Computed values

Formula; System; Functional; Remark; −log K_a at 25 °C
the aqueous equilibrium [WO(C6H6O7)(OH)2] ⇌ [WO2(C6H6O7)(OH)]⁻ + H⁺; ligand, in any protonation state: citrate; ωB97M-V/C-PCM//B3LYP-D4 with no outer waters and a literature proton hydration energy; the same calculation in ωB97M-V/SMD missed its lab check; -1.7
aqueous-phase conversion of [Zn(OH)(H2O)5]⁺ to [Zn(OH)2(H2O)3] with release of H2O and H⁺; -; r2SCAN-D4/SMD//B3LYP-D4 with no outer waters and a literature proton hydration energy; "the same calculation in ωB97M-V/SMD missed its lab check; the method's mean absolute error on like measurements is 4.0 log units"; 9.0
dissociation of aqueous [Rh(OH)(H2O)5]²⁺ into [Rh(OH)2(H2O)4]⁺ and H⁺; -; LC-ωPBE-D3(BJ)/SMD//B3LYP-D4 with no outer waters and a literature proton hydration energy; "the same calculation in ωB97M-V/SMD missed its lab check; the method's mean absolute error on like measurements is 4.1 log units"; 2.2
reaction [NbOCl2(OH)2(H2O)]⁻(aq) ⇌ [NbOCl2(OH)3]²⁻(aq) + H⁺(aq); -; ωB97M-V/C-PCM//B3LYP-D4 with no outer waters and a literature proton hydration energy; the same calculation in ωB97M-V/SMD missed its lab check; 4.2